DFT results

At the r²SCAN with HSE06 band edges level, the TiN/AlGaN2(0001) metal-semiconductor junction (remark: this method failed its lab check) shows a barrier height ΦBn of 2.07 eV and a barrier height ΦBp of 2.12 eV.
At the r²SCAN+rVV10 with HSE06 band edges level, the Tl(0001)–WO3(010) interface shows a barrier height ΦBn of 0.13 eV.
According to r²SCAN+rVV10 with HSE06 band edges, Ca(111) (Fm-3m) on top of CaIr2P2(0001) (P3221) (remark: this method failed a lab check: a barrier's change between two metals on one substrate) has a barrier height ΦBn of 0.44 eV and a barrier height ΦBp of 0.23 eV.
According to r²SCAN+rVV10 with HSE06 band edges, Pm-3m TaIr3(100) on P213 FeSi(100) (remark: this method failed a lab check: a barrier's change between two metals on one substrate) has a barrier height ΦBn of 0.80 eV and a barrier height ΦBp of 0.66 eV.
At the r²SCAN+rVV10 with HSE06 band edges level, HoAs(100) (Fm-3m) on top of InI(111) (Cmcm) (remark: this method failed a lab check: a barrier's change between two metals on one substrate; 4f levels left out) shows a barrier height ΦBn of 0.81 eV and a barrier height ΦBp of 0.61 eV.
According to r²SCAN+rVV10 with HSE06 band edges, the NiAl(110)–diamond-structured C(001) interface has a barrier height ΦBn of 4.44 eV.
At the r²SCAN with hybrid band edges level, GaN covered by amorphous Si0.8La0.2O1.9 (remark: a learned potential made the glass; this method failed a lab check: barrier for electrons) shows an Ec(insulator) - Ec(semiconductor) of 3.36 eV.
At the r²SCAN+rVV10 with HSE06 band edges level, a Pb(100) contact to 1L-PdSe2 (remark: this method failed a lab check: a barrier's change between two contacts, against spectra) shows a barrier height ΦBn of 0.711 eV and a barrier height ΦBp of 1.534 eV.